{"formula": "monoclinic Ba2Y2O5", "sg": "C2/m, No. 12", "case": "-4.5% uniaxial strain along [100], other dimensions held", "xc": "r2SCAN meta-GGA", "strain energy E_s [meV/atom]": 18.98, "longitudinal stress in uniaxial tension (+) or compression (−) [GPa]": -8.028}
{"formula": "triclinic AgSO4", "sg": "P-1, No. 2", "case": "-1.5% biaxial strain in the (010) plane", "xc": "PET-OMAD-S (machine-learned potential)", "strain energy E_s [meV/atom]": 0.654, "mean biaxial stress (tension positive) [GPa]": -0.504}
{"formula": "rhombohedral SiGe", "sg": "R-3m, No. 166", "case": "-1.5% biaxial strain in the (0001) plane", "xc": "GFN1-xTB (tight binding)", "strain energy E_s [meV/atom]": 5.597, "mean biaxial stress (tension positive) [GPa]": -2.646}
{"formula": "tetragonal GaAl4P2As3", "sg": "I-4m2, No. 119", "case": "+0.75% uniaxial strain along [110]", "xc": "GFN1-xTB (tight binding)", "strain energy E_s [meV/atom]": 0.218, "longitudinal stress in uniaxial tension (+) or compression (−) [GPa]": 0.438}
{"formula": "rutile GeO2", "case": "+2% uniaxial strain along [110]", "xc": "rigid-ion Morse (force field)", "strain energy E_s [meV/atom]": 4.814, "longitudinal stress in uniaxial tension (+) or compression (−) [GPa]": 7.988}
{"formula": "orthorhombic TaVNi6", "sg": "Cmmm, No. 65", "case": "+1% uniaxial strain along [100]", "xc": "PET-OMAD-S (machine-learned potential)", "strain energy E_s [meV/atom]": 1.006, "longitudinal stress in uniaxial tension (+) or compression (−) [GPa]": 2.822}
{"formula": "AgNi2AlO4", "sg": "I-42m", "case": "+1.2% biaxial strain in the (110) plane", "xc": "SevenNet-l3i5 (machine-learned potential)", "strain energy E_s [meV/atom]": 1.072, "mean biaxial stress (tension positive) [GPa]": 1.182}
{"formula": "cubic Li4Cl3Br", "sg": "Pm-3m, No. 221", "case": "+2.4% biaxial strain in the (001) plane, other dimensions held", "xc": "PET-OMat-S (machine-learned potential)", "strain energy E_s [meV/atom]": 4.018, "mean biaxial stress (tension positive) [GPa]": 1.396}
{"formula": "tetragonal Cs2MgI2Cl2", "sg": "I4/mmm, No. 139", "case": "-2.25% uniaxial strain along [100]", "xc": "r²SCAN+D3(BJ)-ATM", "strain energy E_s [meV/atom]": 1.311, "longitudinal stress in uniaxial tension (+) or compression (−) [GPa]": -0.517}
{"formula": "monoclinic Pb5SeTe4", "sg": "C2/m, No. 12", "case": "+1% biaxial strain in the (010) plane", "xc": "GFN1-xTB (tight binding)", "strain energy E_s [meV/atom]": 3.157, "mean biaxial stress (tension positive) [GPa]": 1.703}
{"formula": "AgAlSe2", "sg": "P-4m2", "case": "+1.5% biaxial strain in the (001) plane", "xc": "r²SCAN+SOC", "strain energy E_s [meV/atom]": 2.206, "mean biaxial stress (tension positive) [GPa]": 0.956}
{"formula": "In3Al2AsSb4", "sg": "R3m", "case": "+1% biaxial strain in the (10-10) plane", "xc": "SevenNet-0 (machine-learned potential)", "strain energy E_s [meV/atom]": 1.229, "mean biaxial stress (tension positive) [GPa]": 0.606}
{"formula": "trigonal InGaSTe", "sg": "P-3m1, No. 164", "case": "-1.5% biaxial strain in the (0001) plane", "xc": "PBEsol+D3", "strain energy E_s [meV/atom]": 3.561, "mean biaxial stress (tension positive) [GPa]": -1.331}
{"formula": "trigonal TiSi2C3", "sg": "P3m1, No. 156", "case": "-3% uniaxial strain along [0001]", "xc": "TM", "strain energy E_s [meV/atom]": 12.68, "longitudinal stress in uniaxial tension (+) or compression (−) [GPa]": -11.98}
{"formula": "spinel TiS2", "case": "-1.5% biaxial strain in the (110) plane", "xc": "PBEsol0", "strain energy E_s [meV/atom]": 3.937, "mean biaxial stress (tension positive) [GPa]": -2.161}
{"formula": "monoclinic Cd4SSe3", "sg": "Pm, No. 6", "case": "+1.6% biaxial strain in the (001) plane, other dimensions held", "xc": "DFT (PBEsol)", "strain energy E_s [meV/atom]": 5.030, "mean biaxial stress (tension positive) [GPa]": 1.790}